Computed values

crystal; space group; system; functional; remark; result
gas-phase reaction ZrCl(OMe)3 → ZrCl(OMe)2 + OMe; -; -; a collision-limit estimate on CCSD(T)//PBE0-D3(BJ); not checked against measurements; "log10 of the upper limit to the high-pressure-limit rate constant (s⁻¹) at 200 °C -33.5; log10 of the upper limit to the high-pressure-limit rate constant (s⁻¹) at 300 °C -24.2; log10 of the upper limit to the high-pressure-limit rate constant (s⁻¹) at 400 °C -17.7"
non-crystalline In-Zn oxide of metal composition In:Zn = 1:2; -; "Zn atom (bonded to 4 O; to 5 O without the defect; 3.95 Å from the defect) at an O vacancy holding one H (charge -1; as H on metal; the missing O was bonded to 2 In and 2 Zn; nearest metals Zn at 1.9 Å, In at 2.1 Å, Zn at 2.4 Å, In at 2.5 Å and Zn at 2.9 Å)"; r2SCAN meta-GGA; "not checked against measurements; a learned potential made the glass; it may ionize in a larger cell; metals trap two of the electrons, and in HSE06 such forms are almost never as stable as charge +1; includes a lasting rearrangement of the glass; without the cell's charged background, about 0.2 eV higher per unit of positive charge; with the core hole its sign may differ"; "initial-state Zn 1s core-level shift (CLS) from the mean Zn binding energy in the defect-free film -0.28 eV; initial-state Zn 1s core-level binding energy shift relative to the same atom in the defect-free structure -0.04 eV"
amorphous Na2Si2O5; -; one N2 molecule, at one cell's bottleneck, in a ring of 2 Na, 3 Si and 5 O atoms, centred 1.27 Å from the nearest atom of the undisturbed glass, closest contact N to Na 2.46 Å; r²SCAN+rVV10; "a learned potential made the glass; bonds of the glass change; a lower path may be missing"; "hop distance over the barrier 3.3 angstrom; largest net host-atom displacement for the hop across the barrier 0.8 angstrom; energy barrier for that single jump from its higher-energy side at coarser settings 0.32 eV; Em of that single hop from its lower-energy site (coarser settings) 0.56 eV"
amorphous Nb2O5; -; reaction Nb-O + H2S → Nb-SH + H-O of one molecule with one Nb-O bond, at one 1.94 Å bond picked as typical, with the attacked Nb bonded to 7 O, and the leaving O to 2 Nb at an angle of 166° to the bond; PBE0-D3(BJ) on r²SCAN+rVV10 geometries; "barely checked against measurements; a learned potential made the glass; other bonds change too; probably about 0.2 eV too low, to judge by coupled cluster on molecules; the search is unsure in glasses with a metal; the attacked bond doesn't fully break"; "TS energy (relative to the isolated molecule and bare glass) 0.71 eV; barrier to reaction from the molecule's energetically most favourable state beside the bond 0.39 eV"
monoclinic hafnia; P21/c, no. 14; nearest-neighbor La_Hf–Al_Hf pair, charge -1, spin 1/2, about C1 symmetry, nucleus: Al with 6 O at 1.85 to 2.22 Å, part of the defect, 1.87 Å from the atom with the most spin; PBEsol on HSE06 geometries; "this charge is never the stable one; the isotropic part lacks core polarization"; "a_iso(²⁷Al) -10.7 MHz; ²⁷Al anisotropic hyperfine constant b (A∥ = a + 2b) 0.82 MHz"
bare Al(111) substrate; -; ordered monolayer of the amine C4H11N (R-NH2 → RNH2*, R = butyl), areal density 3.63 nm⁻², 1-molecule supercell; r²SCAN+rVV10 on rev-vdW-DF2 geometries; "not checked against measurements; a thicker slab binds a little more weakly"; energy change per molecule on reaction of the gas with the uncoated surface (negative if energy is released) -0.99 eV
non-crystalline GeSe; -; reaction Ge-Ge + H2S → Ge-SH + H-Ge of one molecule with one Ge-Ge bond, arithmetic mean across 3 typical bonds; r²SCAN+rVV10; "barely checked against measurements; a learned potential made the glass; probably about 0.2 eV too low, to judge by coupled cluster on molecules; many such bonds gave no path; at some sites the attacked bond doesn't fully break; at some sites it includes the molecule's move from another atom, where it may react more easily"; barrier to reaction from the molecule's energetically most favourable state beside the bond 0.71 eV
(111)-oriented copper with 6.1 × 10¹⁴ oxygen atoms/cm² added to its bare surface; -; recoil ejection of Cu from the surface, Cu given 7.139 eV along the outward surface normal, 9 Cu-Cu and 1 Cu-O bonds to the rest of the surface, Δz = 1.13 Å below the highest atom, 0.66 nm² cell, 0 K, single run; r²SCAN molecular dynamics; -; "normal component of the Cu kinetic energy after 12.89 fs 6.34 eV; normal component of the Cu kinetic energy after 23.27 fs 5.78 eV; normal component of the Cu kinetic energy after 36.31 fs 5.18 eV; normal component of the Cu kinetic energy after 47.91 fs 4.51 eV; normal component of the Cu kinetic energy after 63.17 fs 3.61 eV; normal component of the Cu kinetic energy after 80.34 fs 2.70 eV"